Computed values

With HSE12s, we obtain for CoCu₂In₂ (P3m1) (4 GPa) (remark: doubtful: the cell isn't fully relaxed) a theoretical band gap of 0.00 eV.
Calculations on tetragonal SiS₂ (I-42d) (+0.8% equibiaxial strain in (110)) with M06 yield a theoretical band gap of 5.04 eV.